DFT results

[G0W0@r2SCAN] Ba4La(BO3)3Te (C2221): computed electronic energy gap Eg in the G0W0 approximation = 5.27 eV